Relaxed structures from a DFT study of Si(OEt)4 adsorbed on amorphous HfO2 with 6.7 F per nm²

They can include metastable forms and reference structures, such as a clean host or a free molecule. Learned potentials proposed many of the starting structures, and made any amorphous part.

A slab (C8F8H26Hf28O59Si), relaxed in r2SCAN+rVV10 with the first 49 atoms held:
130
Lattice="11.0452 0 0 -0.3012 10.8186 0 0 0 37" pbc="T T F"
H 3.936 6.808 5
O 4.146 7.473 5.655
H 0.503 1.544 6.021
H 2.618 3.776 6.006
O 1.034 0.885 6.479
O 1.971 3.436 6.627
H 6.892 8.544 6.691
O 1.544 9.102 6.869
O 9.528 8.735 7.066
Hf 3.057 7.979 7.209
H 4.377 10.627 7.22
O 2.018 6.307 7.3
O 4.565 9.685 7.311
O 6.901 8.257 7.61
Hf -0.088 9.996 7.559
O 10.165 4.413 7.75
Hf 2.333 1.742 7.914
O 4.261 1.958 7.916
Hf 1.026 4.792 7.981
H 6.879 6.044 7.958
O 9.872 0.572 8.287
O 6.962 5.309 8.578
O 7.571 2.533 8.751
Hf 8.725 8.243 8.782
O 1.72 0.124 8.932
Hf 5.617 9.168 9.042
O 1.548 3.061 9.13
Hf 8.717 4.309 9.109
O 3.958 7.954 9.117
Hf 5.618 2.347 9.356
O 9.403 6.454 9.389
O 10.53 9.066 9.431
O 5.564 0.263 9.567
Hf 8.797 1.012 9.78
O 7.66 9.826 9.836
O 0.983 5.385 9.872
O 5.046 4.194 9.951
O 6.887 7.56 9.973
O 9.74 2.813 10.215
Hf 6.206 5.764 10.69
O 1.466 8.172 10.661
Hf 0.733 10.249 10.7
Hf -0.152 6.857 10.828
Hf 0.517 3.438 10.92
O 7.726 4.499 10.956
O 4.279 2.079 11.061
O 6.846 1.814 11.203
Hf 3.387 7.977 11.179
O 5.192 9.052 11.168
O 9.954 0.183 11.258
O 0.985 1.499 11.353
O 4.185 6.148 11.368
O 10.296 5.044 11.61
O 2.775 10.188 11.571
Hf 5.163 0.314 11.655
Hf 7.384 8.724 11.744
Hf 4.036 3.951 11.821
O 9.408 8.122 11.816
O 2.048 4.103 12.186
O 6.874 6.846 12.38
O 6.694 10.459 12.542
Hf 7.38 3.174 12.613
O 5.779 4.396 12.658
O 0.422 9.897 12.726
O 0.404 6.853 12.93
Hf 10.739 1.068 12.982
O -0.044 3.148 13.244
O 2.961 8.106 13.24
O 8.808 1.783 13.322
O 4.399 0.187 13.534
O 3.796 2.765 13.567
Hf 10.301 5.123 13.594
Hf 2.228 10.123 13.747
O 8.307 4.737 13.754
Hf 10.132 8.61 13.76
O 7.886 8.666 13.932
O 1.517 1.193 14.042
O 6.446 1.908 14.085
Hf 1.923 3.303 14.123
Hf 7.833 0.237 14.23
Hf 7.507 6.613 14.23
O 9.55 10.512 14.336
O 3.291 5.226 14.376
Hf 1.887 6.87 14.4
O 9.498 6.811 14.622
F 5.465 7.144 14.672
O 0.84 5.022 14.856
O 0.931 8.614 14.877
Hf 4.655 1.605 14.965
F 5.91 10.596 15.481
F 3.005 10.807 15.633
H 8.749 3.369 15.71
F 5.209 3.666 15.666
Hf 4.626 5.586 15.744
F 2.853 2.661 15.89
F 6.787 5.69 15.962
H 10.105 1.261 16.131
F 3.166 7.118 16.058
O 8.118 0.886 16.419
H 6.327 8.576 16.418
C 9.106 3.104 16.707
C 9.331 1.618 16.811
H 10.046 3.631 16.897
H 8.745 9.083 16.903
O 5.467 1.429 17.101
H 8.433 7.362 17.177
H 8.367 3.443 17.434
C 6.697 8.621 17.444
Si 6.866 0.592 17.506
C 8.19 8.37 17.519
F 4.271 5.341 17.611
H 4.077 2.823 17.698
H 9.591 1.314 17.823
H 6.153 7.881 18.036
O 6.37 9.893 17.998
H 3.201 0.533 18.201
C 4.694 2.075 18.182
H 8.539 8.465 18.549
O 7.375 1.383 18.836
H 5.404 2.58 18.833
C 3.864 1.043 18.901
H 4.488 0.294 19.393
H 3.258 1.539 19.662
H 9.434 0.103 20.047
C 7.443 0.916 20.18
H 6.662 10.756 20.259
H 9.373 1.808 20.525
C 8.883 0.84 20.635
H 6.881 1.623 20.799
H 8.934 0.544 21.684

A slab (C8F8H26Hf28O59Si), relaxed in r2SCAN+rVV10 with the first 49 atoms held:
130
Lattice="11.0452 0 0 -0.3012 10.8186 0 0 0 37" pbc="T T F"
H 3.936 6.808 5
O 4.146 7.473 5.655
H 0.503 1.544 6.021
H 2.618 3.776 6.006
O 1.034 0.885 6.479
O 1.971 3.436 6.627
H 6.892 8.544 6.691
O 1.544 9.102 6.869
O 9.528 8.735 7.066
Hf 3.057 7.979 7.209
H 4.377 10.627 7.22
O 2.018 6.307 7.3
O 4.565 9.685 7.311
O 6.901 8.257 7.61
Hf -0.088 9.996 7.559
O 10.165 4.413 7.75
Hf 2.333 1.742 7.914
O 4.261 1.958 7.916
Hf 1.026 4.792 7.981
H 6.879 6.044 7.958
O 9.872 0.572 8.287
O 6.962 5.309 8.578
O 7.571 2.533 8.751
Hf 8.725 8.243 8.782
O 1.72 0.124 8.932
Hf 5.617 9.168 9.042
O 1.548 3.061 9.13
Hf 8.717 4.309 9.109
O 3.958 7.954 9.117
Hf 5.618 2.347 9.356
O 9.403 6.454 9.389
O 10.53 9.066 9.431
O 5.564 0.263 9.567
Hf 8.797 1.012 9.78
O 7.66 9.826 9.836
O 0.983 5.385 9.872
O 5.046 4.194 9.951
O 6.887 7.56 9.973
O 9.74 2.813 10.215
Hf 6.206 5.764 10.69
O 1.466 8.172 10.661
Hf 0.733 10.249 10.7
Hf -0.152 6.857 10.828
Hf 0.517 3.438 10.92
O 7.726 4.499 10.956
O 4.279 2.079 11.061
O 6.846 1.814 11.203
Hf 3.387 7.977 11.179
O 5.192 9.052 11.168
O 9.959 0.181 11.254
O 0.985 1.502 11.355
O 4.185 6.148 11.368
O 10.296 5.043 11.614
O 2.771 10.185 11.569
Hf 5.172 0.317 11.654
Hf 7.386 8.72 11.745
Hf 4.036 3.951 11.822
O 9.409 8.123 11.818
O 2.046 4.099 12.191
O 6.883 6.84 12.384
O 6.698 10.458 12.537
Hf 7.385 3.175 12.612
O 5.78 4.4 12.655
O 0.419 9.898 12.727
O 0.407 6.854 12.932
Hf 10.737 1.066 12.983
O 2.962 8.105 13.24
O 8.804 1.773 13.301
O -0.047 3.145 13.256
O 4.388 0.196 13.523
O 3.798 2.768 13.568
Hf 10.304 5.124 13.597
Hf 2.229 10.124 13.739
O 8.315 4.725 13.779
Hf 10.131 8.614 13.764
O 7.887 8.667 13.934
O 1.521 1.191 14.044
O 6.441 1.913 14.063
Hf 1.924 3.296 14.126
Hf 7.83 0.228 14.231
Hf 7.511 6.612 14.239
O 9.549 10.516 14.342
O 3.295 5.232 14.371
Hf 1.886 6.874 14.401
O 9.5 6.816 14.624
F 5.471 7.151 14.676
O 0.844 5.02 14.859
O 0.933 8.617 14.879
Hf 4.666 1.603 14.956
F 5.894 10.599 15.43
H 9.187 2.588 15.581
F 3.018 10.793 15.634
F 5.227 3.67 15.652
Hf 4.627 5.583 15.735
F 2.87 2.655 15.893
F 6.785 5.706 15.978
F 3.177 7.128 16.06
H 10.774 0.828 16.433
O 8.069 1.068 16.372
C 9.065 2.138 16.568
H 5.858 8.417 16.842
O 5.459 1.463 17.128
C 10.357 1.58 17.104
H 0.039 2.392 17.203
H 8.629 2.88 17.235
H 4.57 9.523 17.295
Si 6.913 0.733 17.533
F 4.208 5.29 17.586
H 4.152 2.932 17.739
C 5.475 9.032 17.66
H 3.022 0.707 17.979
O 6.478 10.014 17.972
H 10.206 1.138 18.089
C 4.655 2.088 18.197
H 4.455 7.446 18.678
C 3.679 1.089 18.761
O 7.498 1.517 18.83
H 5.348 2.47 18.945
C 5.203 8.209 18.894
H 4.191 0.246 19.232
H 6.113 7.713 19.237
H 3.067 1.581 19.521
H 4.83 8.839 19.704
H 8.511 10.328 20.059
C 7.362 1.09 20.188
H 6.504 0.416 20.287
H 9.48 1.073 20.569
C 8.623 0.402 20.657
H 7.16 1.986 20.781
H 8.525 0.104 21.702

A slab (C8F8H26Hf28O59Si), relaxed in r2SCAN+rVV10 with the first 49 atoms held:
130
Lattice="11.0452 0 0 -0.3012 10.8186 0 0 0 37" pbc="T T F"
H 3.936 6.808 5
O 4.146 7.473 5.655
H 0.503 1.544 6.021
H 2.618 3.776 6.006
O 1.034 0.885 6.479
O 1.971 3.436 6.627
H 6.892 8.544 6.691
O 1.544 9.102 6.869
O 9.528 8.735 7.066
Hf 3.057 7.979 7.209
H 4.377 10.627 7.22
O 2.018 6.307 7.3
O 4.565 9.685 7.311
O 6.901 8.257 7.61
Hf -0.088 9.996 7.559
O 10.165 4.413 7.75
Hf 2.333 1.742 7.914
O 4.261 1.958 7.916
Hf 1.026 4.792 7.981
H 6.879 6.044 7.958
O 9.872 0.572 8.287
O 6.962 5.309 8.578
O 7.571 2.533 8.751
Hf 8.725 8.243 8.782
O 1.72 0.124 8.932
Hf 5.617 9.168 9.042
O 1.548 3.061 9.13
Hf 8.717 4.309 9.109
O 3.958 7.954 9.117
Hf 5.618 2.347 9.356
O 9.403 6.454 9.389
O 10.53 9.066 9.431
O 5.564 0.263 9.567
Hf 8.797 1.012 9.78
O 7.66 9.826 9.836
O 0.983 5.385 9.872
O 5.046 4.194 9.951
O 6.887 7.56 9.973
O 9.74 2.813 10.215
Hf 6.206 5.764 10.69
O 1.466 8.172 10.661
Hf 0.733 10.249 10.7
Hf -0.152 6.857 10.828
Hf 0.517 3.438 10.92
O 7.726 4.499 10.956
O 4.279 2.079 11.061
O 6.846 1.814 11.203
Hf 3.387 7.977 11.179
O 5.192 9.052 11.168
O 9.959 0.181 11.254
O 0.985 1.502 11.355
O 4.185 6.148 11.368
O 10.296 5.043 11.614
O 2.771 10.185 11.569
Hf 5.172 0.317 11.654
Hf 7.386 8.72 11.745
Hf 4.036 3.951 11.822
O 9.41 8.123 11.818
O 2.046 4.099 12.191
O 6.883 6.84 12.384
O 6.698 10.458 12.537
Hf 7.385 3.175 12.612
O 5.78 4.4 12.654
O 0.419 9.898 12.727
O 0.408 6.853 12.932
Hf 10.737 1.066 12.983
O 2.962 8.105 13.241
O 8.804 1.773 13.301
O -0.047 3.145 13.256
O 4.389 0.195 13.524
O 3.798 2.768 13.568
Hf 10.304 5.124 13.597
Hf 2.229 10.124 13.74
O 8.315 4.725 13.779
Hf 10.131 8.614 13.764
O 7.887 8.667 13.934
O 1.522 1.191 14.043
O 6.441 1.914 14.062
Hf 1.924 3.296 14.127
Hf 7.83 0.229 14.23
Hf 7.511 6.612 14.239
O 9.549 10.516 14.342
O 3.295 5.231 14.371
Hf 1.886 6.874 14.401
O 9.5 6.816 14.624
F 5.471 7.151 14.676
O 0.843 5.02 14.86
O 0.933 8.617 14.879
Hf 4.666 1.604 14.956
F 5.896 10.6 15.432
H 9.15 2.621 15.567
F 3.019 10.792 15.634
F 5.228 3.67 15.653
Hf 4.627 5.583 15.735
F 2.871 2.655 15.893
F 6.785 5.707 15.978
F 3.177 7.128 16.06
H 10.778 0.896 16.412
O 8.067 1.08 16.368
C 9.043 2.171 16.555
H 5.872 8.418 16.843
O 5.459 1.463 17.129
C 10.349 1.641 17.084
H 0.014 2.468 17.179
H 8.596 2.905 17.224
H 4.582 9.521 17.298
Si 6.916 0.739 17.531
F 4.209 5.291 17.587
H 4.151 2.932 17.743
C 5.489 9.033 17.662
H 3.022 0.705 17.98
O 6.49 10.019 17.97
H 10.214 1.195 18.07
C 4.654 2.087 18.199
H 4.477 7.444 18.683
C 3.678 1.087 18.762
O 7.501 1.525 18.826
H 5.347 2.468 18.947
C 5.224 8.21 18.897
H 4.19 0.244 19.233
H 6.136 7.717 19.237
H 3.066 1.579 19.522
H 4.85 8.839 19.707
H 8.526 10.342 20.051
C 7.373 1.098 20.186
H 6.518 0.422 20.289
C 8.639 0.416 20.649
H 9.493 1.089 20.556
H 7.171 1.995 20.778
H 8.547 0.119 21.695

A slab (C8F8H26Hf28O59Si), relaxed in r2SCAN+rVV10 with the first 49 atoms held:
130
Lattice="11.0452 0 0 -0.3012 10.8186 0 0 0 37" pbc="T T F"
H 3.936 6.808 5
O 4.146 7.473 5.655
H 0.503 1.544 6.021
H 2.618 3.776 6.006
O 1.034 0.885 6.479
O 1.971 3.436 6.627
H 6.892 8.544 6.691
O 1.544 9.102 6.869
O 9.528 8.735 7.066
Hf 3.057 7.979 7.209
H 4.377 10.627 7.22
O 2.018 6.307 7.3
O 4.565 9.685 7.311
O 6.901 8.257 7.61
Hf -0.088 9.996 7.559
O 10.165 4.413 7.75
Hf 2.333 1.742 7.914
O 4.261 1.958 7.916
Hf 1.026 4.792 7.981
H 6.879 6.044 7.958
O 9.872 0.572 8.287
O 6.962 5.309 8.578
O 7.571 2.533 8.751
Hf 8.725 8.243 8.782
O 1.72 0.124 8.932
Hf 5.617 9.168 9.042
O 1.548 3.061 9.13
Hf 8.717 4.309 9.109
O 3.958 7.954 9.117
Hf 5.618 2.347 9.356
O 9.403 6.454 9.389
O 10.53 9.066 9.431
O 5.564 0.263 9.567
Hf 8.797 1.012 9.78
O 7.66 9.826 9.836
O 0.983 5.385 9.872
O 5.046 4.194 9.951
O 6.887 7.56 9.973
O 9.74 2.813 10.215
Hf 6.206 5.764 10.69
O 1.466 8.172 10.661
Hf 0.733 10.249 10.7
Hf -0.152 6.857 10.828
Hf 0.517 3.438 10.92
O 7.726 4.499 10.956
O 4.279 2.079 11.061
O 6.846 1.814 11.203
Hf 3.387 7.977 11.179
O 5.192 9.052 11.168
O 9.977 0.162 11.25
O 0.996 1.479 11.335
O 4.185 6.114 11.346
Hf 5.14 0.292 11.621
O 2.775 10.185 11.564
O 10.35 5.049 11.657
O 9.411 8.096 11.81
Hf 7.419 8.729 11.77
Hf 4.107 4.015 11.903
O 2.135 3.862 12.103
O 6.795 6.897 12.447
O 6.684 10.504 12.458
Hf 7.456 3.087 12.563
O 5.893 4.483 12.738
O 0.429 9.895 12.754
Hf 10.807 1.066 12.975
O 0.339 6.911 13.021
O 8.867 1.723 13.177
O -0.027 3.142 13.245
O 3.083 8.102 13.205
O 4.48 0.044 13.544
O 8.359 4.516 13.723
Hf 10.291 5.133 13.663
Hf 10.09 8.652 13.842
O 7.982 8.945 13.813
Hf 2.243 10.08 13.76
O 3.282 5.154 13.909
O 6.536 1.869 14.018
O 3.979 2.83 14.008
Hf 7.93 0.166 14.113
O 1.629 1.22 14.06
Hf 1.913 3.322 14.071
Hf 7.114 6.022 14.179
Hf 1.998 6.83 14.32
O 9.669 10.629 14.418
O 9.19 6.765 14.496
O 0.911 5.04 14.741
F 5.235 6.499 14.859
O 1.175 8.642 14.857
Hf 4.9 1.348 14.988
F 6.316 4.426 15.357
H 9.406 2.531 15.559
F 3.415 0.005 15.707
F 6.566 0.03 15.701
Hf 4.301 4.697 15.659
O 9.643 5.148 16.047
F 2.564 3.599 16.073
F 2.961 6.426 16.076
O 9.78 8.356 16.078
O 7.479 6.828 16.233
Si 9.171 6.761 16.338
H 0.25 10.716 16.344
F 4.878 2.716 16.511
H 8.006 3.054 16.51
H 5.677 7.74 16.542
C 9.078 2.854 16.551
H 8.943 10.102 16.756
H 7.078 8.752 16.884
H 10.918 3.877 17.03
C 9.844 4.087 16.989
C 6.651 7.758 17.022
C 9.732 9.413 17.076
C -0.018 10.168 17.244
H 9.266 2.043 17.259
H 0.909 7.421 17.314
F 4.642 5.222 17.471
H 0.87 5.668 17.532
H 0.811 9.513 17.506
H 9.514 4.417 17.973
C 0.787 6.623 18.049
O 9.361 6.731 17.977
H 9.412 8.957 18.011
H 0.146 0.068 18.057
C 6.528 7.389 18.479
H 6.242 6.345 18.586
H 1.629 6.69 18.741
C 10.524 6.76 18.797
H 5.723 7.996 18.9
H 7.443 7.577 19.034
H 10.517 7.701 19.361
H 10.421 5.952 19.529

The free adsorbate (C8H20O4Si), relaxed in r2SCAN+rVV10:
33
C8H20O4Si
Si -0.106 0.305 -0.003
C -3.462 0.787 -0.388
C -2.331 1.793 -0.358
O -1.121 1.232 -0.867
H -3.239 -0.065 0.258
H -3.62 0.42 -1.403
H -4.389 1.248 -0.039
H -2.165 2.162 0.659
H -2.565 2.652 -0.992
C 2.286 0.505 2.4
C 0.779 0.464 2.545
O 0.13 1.055 1.418
H 2.763 0.093 3.291
H 2.607 -0.08 1.537
H 2.629 1.532 2.269
H 0.429 -0.566 2.67
H 0.461 1.035 3.42
C -1.556 -3.371 -0.034
C -0.911 -2.166 -0.674
O -0.662 -1.184 0.334
H -0.903 -3.791 0.732
H -2.502 -3.097 0.434
H -1.75 -4.141 -0.783
H 0.035 -2.436 -1.154
H -1.567 -1.741 -1.444
C 3.245 0.691 -2.061
C 1.978 1.214 -1.427
O 1.236 0.113 -0.9
H 3.008 -0.01 -2.861
H 3.827 1.514 -2.48
H 3.858 0.175 -1.322
H 2.214 1.917 -0.619
H 1.363 1.744 -2.161
